Computed values

| Formula | Symmetry | System | Method | Remark | on-site spring constant k_min of sulfur in the most compliant direction [eV/Å²] | Middle eigenvalue of the on-site force-constant matrix of S [eV/Å²] | Largest eigenvalue of the on-site force-constant matrix of S [eV/Å²] |
|---|---|---|---|---|---|---|---|
| zinc-blende Ge0.5Si0.5 | #216 | sulfur incorporated on the germanium sublattice (S_Ge), ordered host, defect in charge state 0 | PBEsol | rough, as its electronic state depends on the k-points; the force constants are rough | 3.1 | 3.1 | 6.2 |